Compound & Symmetry & System & Method & Remark & Result \\
\hline
trigonal InAl$_{3}$N$_{2}$As$_{2}$ & P3m1, #156 & biaxial ε$_{∥}$ = +0.5%, (11$\bar{2}$0) plane & DFT (PBEsol) & doubtful & electrical resistivity at 300 K 55.3 μΩ·cm \\
triclinic Sr$_{2}$Si$_{3}$GeO$_{10}$ & P$\bar{1}$, #2 & cell parameters taken from Ca$_{2}$Si$_{3}$GeO$_{10}$ & DFT (PBEsol) & - & ε$_{s}$ 10.0 \\